Simulation summary

compound; symmetry; functional; resistivity–mean free path product along the worst axis [×10⁻¹⁶ Ω m²]
Ta3Nb2Au2; P-1; r2SCAN; 15.9